DFT results

Compound & Symmetry & Case & Method & Remark & Result \\
\hline
trirutile-type magnesium tantalate & - & substitutional rhenium on the tantalum site (ReTa), sublattice concentration 1/8 & LDA & doubtful: it includes the strain energy of another functional's geometry & energy of substitution 5.93 eV \\
Mo2 Nb1 V6 (0 0 1) & C2/m & d$_{slab}$ = 8.7 Å & GAM & - & electronic DOS in a window of about ±0.2 eV centered on the Fermi energy 1.436 states/eV per atom \\
B-tantala & - & neutral oxygen-site vacancy (VO) (site 3 of 3), 28-atom supercell, Ta-rich conditions & HSE06 & doubtful: it includes the strain energy of another functional's geometry & energy of formation 2.41 eV \\
BaYZn2Ge2 & - & (11-20) film, about 8 Å thick (on the ordered crystal's own axes), with Li for the outermost Zn & PBEsol & - & electronic DOS in a window of about ±0.2 eV centered on the Fermi energy 0.342 states/eV per atom \\
Ir3 Y2 Zr1 (10$\bar{1}$0) & P6$_3$/mmc & d$_{slab}$ = 4.9 Å & HSE06 & - & computed energy gap 0.00 eV \\
Ag2 Mg1 Sn1 Te4 & I$\bar{4}$ & - & HISS & - & computed largest energy gap near the Fermi level 1.549 eV; computed energy separation between the highest filled and lowest empty states 1.549 eV \\
Sr2Cu2ZnO2S2 & I4/mmm & (100) surface, 4.0 Å film & MS-PBEl & - & computed E$_g$^dir 0.248 eV \\
Ag3 Au3 Mg2 (1 0 0) & Immm & d$_{slab}$ = 9.6 Å & r2SCAN+D4 & - & computed energy gap 0.00 eV \\
Co2 Ga1 Ge2 & P$\bar{3}$m1 & neutral gallium interstitial (Ga$_{i}$), 30 atoms per supercell & HSE06 & - & electronic DOS in a window of about ±0.4 eV centered on the Fermi energy 0.251 states/eV per atom \\
Al5 As7 Ga3 Sb1 & Cm & neutral aluminum antisite on the arsenic site (AlAs) (site 6 of 7), 32 atoms per supercell & HSE06 & doubtful: the moment doesn't fit the electron count, so bands are partly filled on this k-mesh & computed largest energy gap near the Fermi level 0.557 eV; computed energy separation between the highest filled and lowest empty states 0.000 eV; total magnetization of the cell 1 μB; maximum atom-resolved spin moment 0.078 μB \\
O3 Si1 Sn1 & R$\bar{3}$ & neutral interstitial lithium (Li$_{i}$), 30-atom cell, chemical potentials of the pure elements & vdW-DF-C09 & doubtful: it includes the strain energy of another functional's geometry & energy of formation 0.11 eV \\
Cu1 N2 Zr4 & P2$_1$/m & substitutional hafnium on the zirconium site (HfZr) (16-fold site), sublattice concentration 1/16 & PBEsol & - & electronic DOS in a window of about ±0.4 eV centered on the Fermi energy 0.514 states/eV per atom \\